| Compound | Space group | Functional | ρ_calc [g/cm^3] | Average distance from each atom to its closest neighbor [angstrom] | Unit-cell edge length a [angstrom] | Average of the 2 shortest interatomic distances from the Mg site [angstrom] |
|---|---|---|---|---|---|---|
| Mg₃GaN | Pm3̄m, no. 221 | DFT-PBEsol | 3.363 | 2.307 | 4.261 | 2.130 |